Co3PdPt2 (P3m1, #156) was studied in EAM (force field), where its volume equals 13.2 Å³ per atom.
ordered Hf0.5Zr0.5O2 (I-4m2, #119) was studied in MACE-MPA-0 (machine-learned potential), where its energy of formation equals -3.62 eV per atom.